Simulation summary

Within r²SCAN, scandium-doped wurtzite GaN (41.7% of cation sites) ((0001) epitaxial film, +1% biaxial strain, alloy modeled by one Ga28Sc20N48 SQS) (remark: not checked against measurements) is found to have a squared thickness-mode coupling factor k_t² of 18.2 %.